First-principles data

- MnCoNi2 (space group Pmmm), -4.5% uniaxial strain along [001], other dimensions held: WC total magnetic moment per atom 0.00 Bohr magnetons per atom